Computed values

Pt3NiO8 (R-3m), sheet, 2 layers
functional: r²SCAN+rVV10
cleavage energy: 0.44 J/m²

monoclinic Ba₂ZnO₃ (C2/c, monoclinic), Au substitutional on Zn (AuZn), 1 in 4
functional: r2SCAN meta-GGA
lattice constant a: 5.849 Å
lattice constant b: 11.51 Å
lattice constant c: 12.70 Å
mean distance from the doped site to its 4 nearest neighbours: 2.230 Å
change in volume per atom: 1.835 %

orthorhombic SnSiO₄ (Cmmm, orthorhombic)
functional: r2SCAN meta-GGA
lattice constant a: 6.251 Å
lattice constant b: 6.422 Å
lattice constant c: 2.945 Å

hexagonal LiSrP (11-20) surface (P6₃/mmc, hexagonal), 8.7 Å film
functional: AM05
remark: doubtful: it includes the strain energy of another functional's geometry
surface energy: 0.91 J/m²

monoclinic La₂Ir₂Ga₃ (C2/m, monoclinic)
functional: r2SCAN meta-GGA
density: 10.00 g/cm³
mean distance to the nearest neighbour: 2.728 Å
lattice constant a: 10.72 Å
lattice constant b: 4.147 Å
lattice constant c: 7.322 Å
β of the conventional cell: 117.2 °

monoclinic ScZr₂Au₆ (010) surface (C2/m, monoclinic), 23.0 Å film
functional: r2SCAN meta-GGA
work function: 4.44 eV

tetragonal Ni₈Ge (I4/mmm, tetragonal), neutral Ni vacancy (VNi) (next to 2 Ge and 10 Ni), 27-atom cell, Ge-rich
functional: r2SCAN meta-GGA
formation energy: 1.08 eV

rhombohedral Fe₂PtNi (10-10) surface (R-3m, rhombohedral), 5.3 Å film
functional: r2SCAN meta-GGA
density of states within about 0.2 eV of the Fermi level: 0.846 states/eV per atom
spin polarisation near the Fermi level: -61.21 %
largest spin moment on one atom: 3.214 μB